α-cristobalite SiO2(101) surface with 4.9 single silanol groups per nm², C atom (in C12H34N4Zr; bonded to 3 H and C; C-C 1.52 Å) of reacted Zr(NEtMe)4 (turned into C12H34N4Zr (with H2 from the slab, on O)), at a coverage of 0.61/nm² by r2SCAN ΔSCF on r2SCAN+rVV10 geometries (remark: not checked against measurements; other products may be lower) => core-level C 1s binding-energy shift (relative to C bonded to 3 H and C in gaseous Zr(NEtMe)4) 0.53 eV, initial-state part of the C 1s shift (relative to C bonded to 3 H and C in gaseous Zr(NEtMe)4) 1.02 eV, final-state (screening) part of the C 1s shift (relative to C bonded to 3 H and C in gaseous Zr(NEtMe)4) -0.49 eV